Relaxed structures from a DFT study of Ge at the Σ7 (321)[-111] symmetric tilt grain boundary in bcc Mo

They can include metastable forms and reference structures, such as a clean host or a free molecule. Learned potentials proposed many of the starting structures, and made any amorphous part.

A periodic cell (GeMo149), relaxed in r2SCAN with the first 20 atoms held:
150
Lattice="7.2764 6.8065 0 -6.3669 6.8065 0 0 0 25.7458" pbc="T T T"
Mo -0.894 1.156 0.536
Mo -4.533 7.961 0.536
Mo -1.804 7.962 0.536
Mo 0.925 7.962 0.536
Mo 3.654 7.962 0.536
Mo -1.869 3.673 0.943
Mo 0.859 3.672 0.943
Mo 3.588 3.673 0.943
Mo -0.05 10.479 0.943
Mo 2.678 10.479 0.943
Mo 0.036 1.312 23.963
Mo -3.602 8.119 23.963
Mo -0.873 8.119 23.963
Mo 1.855 8.119 23.963
Mo 4.584 8.119 23.963
Mo -2.767 5.698 24.999
Mo -0.039 5.698 24.999
Mo 2.69 5.698 24.999
Mo 5.419 5.698 24.999
Mo 1.78 12.504 24.999
Mo -5.476 5.996 2.046
Mo -2.747 5.995 2.045
Mo -0.019 5.997 2.046
Mo 2.709 5.996 2.046
Mo 5.438 5.995 2.047
Mo -0.023 1.681 2.901
Mo -3.661 8.488 2.9
Mo -0.933 8.488 2.901
Mo 1.797 8.488 2.9
Mo 4.524 8.488 2.901
Mo -3.653 4.067 3.64
Mo -0.923 4.066 3.64
Mo 1.806 4.066 3.637
Mo -1.833 10.873 3.64
Mo 0.894 10.873 3.641
Mo -4.584 6.497 4.542
Mo -1.853 6.5 4.541
Mo 0.875 6.499 4.542
Mo 3.603 6.499 4.544
Mo 6.331 6.499 4.543
Mo -1.854 2.131 5.379
Mo 0.874 2.131 5.376
Mo -2.763 8.938 5.378
Mo -0.032 8.94 5.378
Mo 2.694 8.939 5.38
Mo -2.756 4.548 6.196
Mo -0.024 4.549 6.194
Mo 2.706 4.549 6.2
Mo -0.937 11.355 6.2
Mo 1.79 11.356 6.201
Mo -0.033 0.183 7.058
Mo -3.669 6.989 7.052
Mo -0.937 6.989 7.054
Mo 1.794 6.991 7.059
Mo 4.517 6.987 7.058
Mo -0.944 2.609 7.924
Mo 1.785 2.611 7.919
Mo -1.846 9.415 7.922
Mo 0.876 9.415 7.928
Mo 3.604 9.414 7.928
Mo -4.574 5.017 8.71
Mo -1.84 5.023 8.706
Mo 0.882 5.018 8.696
Mo 3.609 5.02 8.72
Mo -0.041 11.826 8.731
Mo -5.483 7.48 9.565
Mo -2.747 7.482 9.557
Mo -0.011 7.478 9.572
Mo 2.702 7.478 9.574
Mo 5.43 7.478 9.578
Mo 2.707 3.047 10.5
Mo -2.749 3.062 10.536
Mo -0.023 3.062 10.531
Mo -0.929 9.862 10.545
Mo 1.799 9.867 10.543
Mo -3.69 5.47 11.101
Mo -0.964 5.472 11.091
Mo 1.746 5.455 11.125
Mo 4.443 5.459 11.145
Mo 0.847 12.274 11.107
Mo -0.892 1.115 12.115
Mo -4.543 7.902 12.102
Mo -1.81 7.911 12.12
Mo 0.922 7.911 12.129
Mo 3.659 7.91 12.139
Mo -2.742 5.693 13.413
Mo -0.008 5.678 13.408
Ge 2.753 5.686 13.442
Mo 5.459 5.706 13.421
Mo 1.803 12.49 13.412
Mo -2.636 9.944 13.735
Mo -1.756 3.169 13.79
Mo 0.986 3.216 13.789
Mo 0.069 9.978 13.804
Mo 2.794 9.979 13.806
Mo -1.785 7.65 14.903
Mo 0.958 7.628 14.888
Mo -4.516 7.658 14.901
Mo 3.692 7.666 14.913
Mo 6.415 7.668 14.908
Mo 4.55 5.153 15.733
Mo -3.611 5.145 15.762
Mo -0.887 5.14 15.773
Mo 1.833 5.141 15.78
Mo 0.937 11.951 15.762
Mo 0.017 2.763 16.501
Mo 2.748 2.758 16.505
Mo -0.882 9.556 16.484
Mo 1.84 9.564 16.504
Mo 4.565 9.564 16.513
Mo -5.421 7.125 17.403
Mo -2.695 7.13 17.402
Mo 0.039 7.128 17.395
Mo 2.766 7.122 17.411
Mo 5.496 7.128 17.405
Mo -1.785 4.686 18.242
Mo 3.671 4.679 18.236
Mo 0.021 11.489 18.222
Mo 2.757 11.485 18.238
Mo 0.94 4.677 18.253
Mo -0.89 2.259 19.058
Mo 1.839 2.26 19.059
Mo -1.796 9.066 19.054
Mo 0.928 9.063 19.056
Mo 3.659 9.066 19.058
Mo -3.617 6.621 19.918
Mo -0.888 6.618 19.915
Mo 1.843 6.62 19.916
Mo 4.572 6.618 19.916
Mo 0.932 13.425 19.917
Mo -2.709 4.187 20.788
Mo 0.021 4.187 20.793
Mo 2.753 4.186 20.782
Mo -0.887 10.992 20.784
Mo 1.838 10.994 20.784
Mo 0.92 1.775 21.571
Mo -2.717 8.581 21.568
Mo 0.012 8.582 21.569
Mo 2.74 8.581 21.569
Mo 5.469 8.58 21.571
Mo -4.542 6.108 22.433
Mo -1.815 6.109 22.434
Mo 0.915 6.109 22.432
Mo 3.642 6.107 22.432
Mo 6.371 6.109 22.432
Mo -0.913 3.73 23.401
Mo 1.816 3.73 23.406
Mo -1.824 10.536 23.402
Mo 0.904 10.537 23.402
Mo 3.632 10.535 23.4

A periodic cell (GeMo149), relaxed in r2SCAN with the first 20 atoms held:
150
Lattice="7.2764 6.8065 0 -6.3669 6.8065 0 0 0 25.7458" pbc="T T T"
Mo -0.894 1.156 0.536
Mo -4.533 7.961 0.536
Mo -1.804 7.962 0.536
Mo 0.925 7.962 0.536
Mo 3.654 7.962 0.536
Mo -1.869 3.673 0.943
Mo 0.859 3.672 0.943
Mo 3.588 3.673 0.943
Mo -0.05 10.479 0.943
Mo 2.678 10.479 0.943
Mo 0.036 1.312 23.963
Mo -3.602 8.119 23.963
Mo -0.873 8.119 23.963
Mo 1.855 8.119 23.963
Mo 4.584 8.119 23.963
Mo -2.767 5.698 24.999
Mo -0.039 5.698 24.999
Mo 2.69 5.698 24.999
Mo 5.419 5.698 24.999
Mo 1.78 12.504 24.999
Mo -5.481 6.013 2.048
Mo -2.752 6.012 2.048
Mo -0.024 6.014 2.042
Mo 2.706 6.014 2.048
Mo 5.433 6.012 2.048
Mo -0.029 1.709 2.897
Mo -3.668 8.515 2.898
Mo -0.938 8.518 2.9
Mo 1.791 8.519 2.899
Mo 4.52 8.519 2.899
Mo -3.658 4.101 3.643
Mo -0.928 4.1 3.638
Mo 1.799 4.098 3.629
Mo -1.836 10.905 3.642
Mo 0.892 10.905 3.644
Mo -4.588 6.539 4.542
Mo -1.858 6.543 4.54
Mo 0.87 6.542 4.543
Mo 3.598 6.542 4.541
Mo 6.329 6.54 4.542
Mo -1.858 2.183 5.38
Mo 0.869 2.181 5.382
Mo -2.77 8.99 5.38
Mo -0.04 8.992 5.383
Mo 2.689 8.989 5.381
Mo -2.762 4.603 6.199
Mo -0.027 4.608 6.19
Mo 2.7 4.603 6.181
Mo -0.939 11.409 6.197
Mo 1.777 11.413 6.213
Mo 4.515 7.055 7.044
Mo -0.03 0.246 7.051
Mo -3.674 7.053 7.056
Mo -0.946 7.059 7.056
Mo 1.782 7.064 7.051
Mo -0.952 2.674 7.924
Mo 1.783 2.682 7.931
Mo -1.857 9.488 7.93
Mo 0.882 9.478 7.943
Mo 3.6 9.488 7.932
Mo -4.581 5.091 8.709
Mo -1.851 5.09 8.699
Mo 0.867 5.077 8.675
Mo 3.585 5.081 8.656
Mo -0.048 11.906 8.726
Mo -5.468 7.586 9.572
Mo -2.755 7.577 9.569
Mo -0.032 7.582 9.566
Mo 2.731 7.551 9.58
Mo 5.454 7.59 9.553
Mo -2.742 3.141 10.564
Mo -0.005 3.14 10.558
Mo 2.73 3.165 10.597
Mo -0.912 9.927 10.591
Mo 1.801 9.941 10.567
Mo 1.716 5.574 11.039
Ge 4.408 5.573 11.024
Mo -3.704 5.554 11.073
Mo -0.973 5.562 11.068
Mo 0.814 12.364 11.087
Mo -0.878 1.134 12.13
Mo -4.527 7.935 12.139
Mo -1.802 7.924 12.141
Mo 0.937 7.934 12.141
Mo 3.679 7.943 12.136
Mo 5.475 5.548 13.343
Mo 2.766 5.558 13.316
Mo -2.729 5.607 13.383
Mo 0.016 5.6 13.38
Mo 1.819 12.412 13.382
Mo -1.758 3.096 13.83
Mo 0.955 3.09 13.834
Mo 0.067 9.895 13.825
Mo 2.8 9.908 13.827
Mo -2.683 9.885 13.876
Mo 0.961 7.546 14.905
Mo 6.383 7.548 14.894
Mo -4.523 7.553 14.915
Mo -1.779 7.556 14.917
Mo 3.672 7.552 14.89
Mo 1.859 5.083 15.74
Mo 4.588 5.075 15.727
Mo -3.608 5.08 15.758
Mo -0.877 5.077 15.754
Mo 0.934 11.884 15.751
Mo 0.021 2.69 16.505
Mo 2.752 2.691 16.508
Mo -0.881 9.493 16.51
Mo 1.841 9.494 16.503
Mo 4.568 9.494 16.5
Mo -5.423 7.065 17.401
Mo -2.691 7.063 17.406
Mo 0.043 7.061 17.403
Mo 2.774 7.057 17.394
Mo 5.494 7.061 17.395
Mo -1.785 4.625 18.238
Mo 0.944 4.625 18.235
Mo 3.672 4.626 18.236
Mo 0.032 11.433 18.237
Mo 2.761 11.431 18.237
Mo -0.888 2.21 19.056
Mo 1.84 2.21 19.059
Mo -1.796 9.017 19.058
Mo 0.936 9.015 19.058
Mo 3.661 9.016 19.056
Mo -3.615 6.578 19.917
Mo -0.885 6.578 19.916
Mo 1.844 6.578 19.915
Mo 4.573 6.578 19.916
Mo 0.932 13.384 19.917
Mo -2.705 4.155 20.787
Mo 0.024 4.154 20.787
Mo 2.753 4.154 20.783
Mo -0.886 10.96 20.785
Mo 1.843 10.961 20.788
Mo 0.923 1.747 21.568
Mo -2.715 8.553 21.569
Mo 0.014 8.553 21.569
Mo 2.742 8.553 21.569
Mo 5.47 8.553 21.568
Mo -4.541 6.091 22.434
Mo -1.813 6.092 22.435
Mo 0.917 6.091 22.434
Mo 3.644 6.09 22.433
Mo 6.373 6.09 22.434
Mo -0.912 3.719 23.405
Mo 1.815 3.721 23.406
Mo -1.823 10.527 23.403
Mo 0.907 10.526 23.404
Mo 3.636 10.526 23.405

A periodic cell (GeMo150), relaxed in r2SCAN with the first 20 atoms held:
151
Lattice="7.2764 6.8065 0 -6.3669 6.8065 0 0 0 25.7458" pbc="T T T"
Mo -0.894 1.156 0.536
Mo -4.533 7.961 0.536
Mo -1.804 7.962 0.536
Mo 0.925 7.962 0.536
Mo 3.654 7.962 0.536
Mo -1.869 3.673 0.943
Mo 0.859 3.672 0.943
Mo 3.588 3.673 0.943
Mo -0.05 10.479 0.943
Mo 2.678 10.479 0.943
Mo 0.036 1.312 23.963
Mo -3.602 8.119 23.963
Mo -0.873 8.119 23.963
Mo 1.855 8.119 23.963
Mo 4.584 8.119 23.963
Mo -2.767 5.698 24.999
Mo -0.039 5.698 24.999
Mo 2.69 5.698 24.999
Mo 5.419 5.698 24.999
Mo 1.78 12.504 24.999
Mo -5.466 6.013 2.027
Mo -2.736 6.013 2.027
Mo -0.007 6.013 2.026
Mo 2.724 6.011 2.026
Mo 5.45 6.011 2.027
Mo -0.01 1.709 2.874
Mo -3.648 8.517 2.874
Mo -0.921 8.518 2.876
Mo 1.806 8.516 2.879
Mo 4.535 8.515 2.876
Mo -3.641 4.1 3.609
Mo -0.91 4.097 3.608
Mo 1.82 4.099 3.61
Mo -1.818 10.905 3.615
Mo 0.905 10.905 3.611
Mo -4.565 6.542 4.507
Mo -1.835 6.542 4.504
Mo 0.893 6.54 4.504
Mo 3.623 6.537 4.509
Mo 6.35 6.539 4.508
Mo -1.83 2.179 5.33
Mo 0.905 2.181 5.327
Mo -2.736 8.992 5.337
Mo -0.017 8.992 5.343
Mo 2.71 8.986 5.333
Mo -2.733 4.605 6.14
Mo 0.008 4.604 6.143
Mo 2.733 4.605 6.151
Mo -0.91 11.411 6.162
Mo 1.809 11.414 6.155
Mo -0.003 0.246 7.01
Mo 4.544 7.044 7.008
Mo -3.644 7.056 7.003
Mo -0.914 7.065 7.005
Mo 1.814 7.052 7.008
Mo -0.883 2.666 7.827
Mo 1.841 2.672 7.845
Mo 3.618 9.476 7.826
Mo -1.829 9.494 7.887
Mo 0.9 9.494 7.881
Mo -4.557 5.109 8.64
Mo -1.813 5.114 8.583
Mo 0.938 5.104 8.63
Mo 3.649 5.089 8.667
Mo 0.005 11.892 8.675
Mo -5.431 7.541 9.524
Mo 5.476 7.543 9.511
Mo -2.735 7.581 9.532
Mo 0.009 7.608 9.508
Mo 2.727 7.557 9.523
Mo -2.771 3.118 10.188
Mo 0.118 3.138 10.32
Mo 2.765 3.137 10.514
Mo 1.831 9.935 10.509
Mo -0.891 9.953 10.529
Mo -0.898 5.695 10.941
Mo 1.808 5.6 11.047
Mo -3.647 5.528 11.053
Mo 4.512 5.586 11.073
Mo 0.891 12.36 11.07
Mo -0.862 1.143 12.088
Mo -4.502 7.948 12.115
Mo -1.759 7.957 12.14
Mo 0.984 7.954 12.13
Ge -1.511 3.671 12.224
Mo 3.704 7.994 12.171
Mo -0.027 5.57 13.427
Mo 2.691 5.62 13.394
Mo 5.432 5.63 13.4
Mo -2.76 5.677 13.426
Mo 1.814 12.44 13.407
Mo 0.932 3.079 13.918
Mo -2.729 9.917 13.859
Mo 0.012 9.921 13.873
Mo 2.696 9.917 13.948
Mo -1.915 3.05 14.438
Mo -4.561 7.573 14.944
Mo -1.84 7.574 14.936
Mo 0.873 7.558 14.919
Mo 3.59 7.535 14.979
Mo 6.349 7.522 14.982
Mo -3.671 5.104 15.849
Mo 1.807 5.071 15.796
Mo 4.531 5.076 15.782
Mo 0.9 11.896 15.79
Mo -0.916 5.101 15.851
Mo -0.937 9.503 16.537
Mo 0.015 2.675 16.633
Mo 2.71 2.691 16.55
Mo 1.778 9.499 16.553
Mo 4.488 9.47 16.704
Mo 2.707 7.046 17.447
Mo -2.738 7.072 17.45
Mo -0.006 7.07 17.442
Mo 5.451 7.045 17.469
Mo -5.465 7.065 17.459
Mo -1.822 4.633 18.315
Mo 0.911 4.624 18.293
Mo 3.633 4.62 18.279
Mo -0.007 11.427 18.277
Mo 2.71 11.44 18.301
Mo -0.913 2.207 19.127
Mo 1.82 2.209 19.115
Mo -1.831 9.018 19.091
Mo 0.888 9.013 19.096
Mo 3.61 9.011 19.125
Mo -3.645 6.579 19.958
Mo -0.914 6.579 19.956
Mo 1.81 6.573 19.956
Mo 4.54 6.567 19.956
Mo 0.903 13.383 19.96
Mo -2.732 4.155 20.832
Mo 0.002 4.153 20.831
Mo 2.73 4.153 20.823
Mo -0.912 10.959 20.819
Mo 1.811 10.962 20.828
Mo 0.909 1.746 21.599
Mo -2.73 8.553 21.593
Mo -0.007 8.553 21.589
Mo 2.72 8.55 21.592
Mo 5.451 8.553 21.599
Mo -4.557 6.089 22.458
Mo -1.828 6.089 22.459
Mo 0.901 6.088 22.457
Mo 3.63 6.087 22.456
Mo 6.356 6.088 22.457
Mo -0.919 3.719 23.429
Mo 1.81 3.718 23.43
Mo -1.83 10.524 23.426
Mo 0.898 10.524 23.425
Mo 3.627 10.525 23.431

A periodic cell (GeMo149), relaxed in r2SCAN with the first 20 atoms held:
150
Lattice="7.2764 6.8065 0 -6.3669 6.8065 0 0 0 25.7458" pbc="T T T"
Mo -0.894 1.156 0.536
Mo -4.533 7.961 0.536
Mo -1.804 7.962 0.536
Mo 0.925 7.962 0.536
Mo 3.654 7.962 0.536
Mo -1.869 3.673 0.943
Mo 0.859 3.672 0.943
Mo 3.588 3.673 0.943
Mo -0.05 10.479 0.943
Mo 2.678 10.479 0.943
Mo 0.036 1.312 23.963
Mo -3.602 8.119 23.963
Mo -0.873 8.119 23.963
Mo 1.855 8.119 23.963
Mo 4.584 8.119 23.963
Mo -2.767 5.698 24.999
Mo -0.039 5.698 24.999
Mo 2.69 5.698 24.999
Mo 5.419 5.698 24.999
Mo 1.78 12.504 24.999
Mo -5.471 5.997 2.045
Mo -2.739 5.995 2.04
Mo -0.013 5.996 2.045
Mo 2.715 5.997 2.044
Mo 5.442 5.998 2.045
Mo -0.017 1.684 2.896
Mo -3.654 8.489 2.9
Mo -0.927 8.488 2.899
Mo 1.802 8.488 2.899
Mo 4.531 8.49 2.898
Mo -3.644 4.069 3.637
Mo -0.915 4.068 3.64
Mo 1.813 4.068 3.639
Mo -1.825 10.874 3.638
Mo 0.902 10.873 3.636
Mo -4.572 6.502 4.534
Mo -1.843 6.501 4.543
Mo 0.886 6.501 4.54
Mo 3.612 6.502 4.542
Mo 6.343 6.502 4.538
Mo -1.841 2.137 5.373
Mo 0.89 2.133 5.38
Mo -2.751 8.941 5.379
Mo -0.022 8.941 5.377
Mo 2.707 8.941 5.374
Mo -2.74 4.555 6.196
Mo -0.008 4.553 6.198
Mo 2.717 4.554 6.194
Mo -0.922 11.36 6.194
Mo 1.807 11.36 6.194
Mo -0.012 0.191 7.05
Mo -3.649 6.992 7.052
Mo -0.92 6.991 7.054
Mo 1.797 6.994 7.065
Mo 4.534 6.994 7.052
Mo -0.922 2.615 7.922
Mo 1.806 2.618 7.928
Mo -1.837 9.421 7.921
Mo 0.898 9.42 7.913
Mo 3.623 9.419 7.915
Mo -4.56 5.022 8.702
Mo -1.826 5.02 8.7
Mo 0.912 5.015 8.714
Mo 3.633 5.032 8.706
Mo -0.008 11.836 8.698
Mo -5.463 7.488 9.566
Mo -2.745 7.481 9.554
Mo -0.017 7.492 9.589
Mo 2.73 7.489 9.562
Mo 5.455 7.497 9.571
Mo -2.724 3.061 10.524
Mo 0.001 3.079 10.525
Mo -0.882 9.893 10.474
Mo 1.837 9.888 10.517
Mo 2.743 3.045 10.566
Mo -3.682 5.478 11.096
Mo -0.951 5.479 11.086
Mo 1.79 5.475 11.101
Mo 4.511 5.479 11.105
Mo 0.868 12.277 11.098
Mo -0.853 1.117 12.123
Mo -4.551 7.902 12.121
Mo 1.007 7.937 12.123
Mo 3.669 7.923 12.127
Ge -1.758 7.988 12.106
Mo -2.75 5.696 13.41
Mo -0.023 5.71 13.406
Mo 2.704 5.682 13.419
Mo 5.443 5.69 13.418
Mo 1.799 12.491 13.417
Mo -1.779 3.182 13.791
Mo 0.931 3.19 13.795
Mo -2.736 10.003 13.817
Mo 0.06 9.963 13.804
Mo 2.772 9.979 13.82
Mo -4.559 7.638 14.929
Mo 0.929 7.645 14.918
Mo 3.652 7.648 14.923
Mo 6.366 7.646 14.912
Mo -1.819 7.661 14.866
Mo -3.618 5.141 15.755
Mo -0.894 5.143 15.763
Mo 1.828 5.14 15.768
Mo 4.559 5.139 15.769
Mo 0.92 11.937 15.767
Mo -0.004 2.758 16.504
Mo 2.727 2.757 16.489
Mo -0.909 9.556 16.505
Mo 1.823 9.564 16.51
Mo 4.55 9.565 16.512
Mo -5.44 7.121 17.409
Mo -2.711 7.124 17.393
Mo 0.012 7.123 17.396
Mo 2.747 7.119 17.411
Mo 5.478 7.12 17.411
Mo -1.803 4.68 18.241
Mo 0.926 4.676 18.244
Mo 3.656 4.677 18.244
Mo 0.014 11.48 18.243
Mo 2.745 11.486 18.247
Mo -0.902 2.255 19.063
Mo 1.826 2.253 19.06
Mo -1.814 9.06 19.057
Mo 0.916 9.061 19.062
Mo 3.647 9.062 19.063
Mo -3.627 6.616 19.922
Mo -0.9 6.617 19.918
Mo 1.828 6.617 19.919
Mo 4.56 6.615 19.922
Mo 0.921 13.424 19.924
Mo -2.715 4.186 20.79
Mo 0.012 4.186 20.789
Mo 2.742 4.184 20.789
Mo -0.897 10.989 20.79
Mo 1.832 10.99 20.787
Mo 0.914 1.773 21.57
Mo -2.725 8.579 21.572
Mo 0.004 8.58 21.571
Mo 2.733 8.579 21.572
Mo 5.462 8.581 21.572
Mo -4.546 6.108 22.434
Mo -1.818 6.108 22.433
Mo 0.909 6.107 22.434
Mo 3.638 6.108 22.434
Mo 6.367 6.107 22.434
Mo -0.918 3.729 23.404
Mo 1.81 3.73 23.404
Mo -1.827 10.536 23.403
Mo 0.902 10.535 23.406
Mo 3.63 10.536 23.402

A periodic cell (GeMo149), relaxed in r2SCAN with the first 20 atoms held:
150
Lattice="7.2764 6.8065 0 -6.3669 6.8065 0 0 0 25.7458" pbc="T T T"
Mo -0.894 1.156 0.536
Mo -4.533 7.961 0.536
Mo -1.804 7.962 0.536
Mo 0.925 7.962 0.536
Mo 3.654 7.962 0.536
Mo -1.869 3.673 0.943
Mo 0.859 3.672 0.943
Mo 3.588 3.673 0.943
Mo -0.05 10.479 0.943
Mo 2.678 10.479 0.943
Mo 0.036 1.312 23.963
Mo -3.602 8.119 23.963
Mo -0.873 8.119 23.963
Mo 1.855 8.119 23.963
Mo 4.584 8.119 23.963
Mo -2.767 5.698 24.999
Mo -0.039 5.698 24.999
Mo 2.69 5.698 24.999
Mo 5.419 5.698 24.999
Mo 1.78 12.504 24.999
Mo -5.474 5.995 2.045
Mo -2.746 5.995 2.046
Mo -0.018 5.995 2.045
Mo 2.71 5.995 2.046
Mo 5.44 5.994 2.044
Mo -0.021 1.678 2.901
Mo -3.659 8.485 2.9
Mo -0.93 8.486 2.901
Mo 1.797 8.485 2.901
Mo 4.526 8.486 2.9
Mo -3.65 4.065 3.64
Mo -0.921 4.064 3.638
Mo 1.806 4.065 3.639
Mo -1.832 10.871 3.64
Mo 0.897 10.871 3.638
Mo -4.58 6.497 4.542
Mo -1.851 6.497 4.543
Mo 0.876 6.496 4.543
Mo 3.605 6.496 4.542
Mo 6.334 6.496 4.541
Mo -1.852 2.129 5.375
Mo 0.879 2.13 5.376
Mo -2.76 8.936 5.376
Mo -0.032 8.937 5.378
Mo 2.696 8.936 5.377
Mo -2.75 4.547 6.196
Mo -0.025 4.547 6.198
Mo 2.705 4.547 6.197
Mo -0.933 11.353 6.196
Mo 1.797 11.353 6.198
Mo -0.026 0.181 7.051
Mo -3.662 6.986 7.055
Mo -0.938 6.986 7.061
Mo 1.789 6.988 7.058
Mo 4.52 6.987 7.053
Mo -0.937 2.606 7.919
Mo 1.793 2.604 7.92
Mo -1.849 9.411 7.925
Mo 0.879 9.412 7.923
Mo 3.609 9.414 7.92
Mo -4.567 5.021 8.707
Mo -1.839 5.02 8.719
Mo 0.886 5.019 8.713
Mo 3.612 5.018 8.71
Mo -0.027 11.822 8.707
Mo -5.473 7.473 9.564
Mo -2.743 7.478 9.587
Mo -0.025 7.479 9.586
Mo 2.707 7.478 9.567
Mo 5.436 7.477 9.561
Mo -2.745 3.058 10.519
Mo -0.023 3.057 10.508
Mo 2.706 3.057 10.527
Mo -0.93 9.863 10.53
Mo 1.803 9.873 10.519
Mo -3.676 5.457 11.126
Mo -0.953 5.451 11.13
Mo 1.754 5.452 11.12
Mo 4.49 5.461 11.105
Mo 0.86 12.273 11.098
Mo -0.902 1.103 12.113
Mo -4.551 7.911 12.097
Mo 0.939 7.931 12.11
Mo 3.658 7.917 12.11
Mo -1.817 7.933 12.168
Mo -2.759 5.721 13.446
Mo 2.688 5.716 13.425
Mo 5.442 5.707 13.417
Mo 1.792 12.492 13.418
Mo -0.058 5.78 13.465
Mo 0.941 3.204 13.723
Mo -2.719 10.046 13.727
Mo 2.767 9.982 13.749
Mo -1.776 3.202 13.767
Mo 0.025 9.979 13.806
Mo -4.541 7.653 14.9
Ge -1.764 7.702 14.932
Mo 0.981 7.678 14.935
Mo 3.668 7.67 14.914
Mo 6.411 7.672 14.907
Mo -3.626 5.148 15.779
Mo -0.894 5.142 15.787
Mo 1.84 5.158 15.77
Mo 4.57 5.168 15.764
Mo 0.931 11.958 15.772
Mo 2.763 2.744 16.448
Mo 0.017 2.774 16.493
Mo -0.88 9.589 16.521
Mo 1.846 9.585 16.515
Mo 4.561 9.569 16.5
Mo -5.427 7.13 17.402
Mo -2.711 7.118 17.423
Mo 0.012 7.136 17.388
Mo 2.766 7.131 17.412
Mo 5.493 7.139 17.401
Mo 0.953 4.67 18.233
Mo 3.668 4.688 18.236
Mo 0.027 11.496 18.243
Mo 2.751 11.488 18.249
Mo -1.792 4.676 18.251
Mo -0.89 2.264 19.055
Mo 1.836 2.267 19.052
Mo -1.804 9.071 19.057
Mo 0.928 9.069 19.065
Mo 3.657 9.066 19.064
Mo -3.614 6.621 19.92
Mo -0.887 6.618 19.922
Mo 1.829 6.622 19.906
Mo 4.568 6.619 19.919
Mo 0.933 13.433 19.92
Mo -2.709 4.19 20.787
Mo 0.022 4.189 20.785
Mo 2.748 4.187 20.785
Mo -0.89 10.995 20.785
Mo 1.839 10.997 20.785
Mo 0.922 1.774 21.564
Mo -2.72 8.584 21.566
Mo 0.01 8.583 21.569
Mo 2.738 8.582 21.57
Mo 5.468 8.585 21.573
Mo -4.544 6.109 22.437
Mo -1.813 6.111 22.428
Mo 0.916 6.109 22.432
Mo 3.642 6.111 22.43
Mo 6.371 6.11 22.434
Mo -0.914 3.731 23.398
Mo 1.814 3.731 23.401
Mo -1.824 10.537 23.401
Mo 0.902 10.536 23.404
Mo 3.631 10.538 23.402
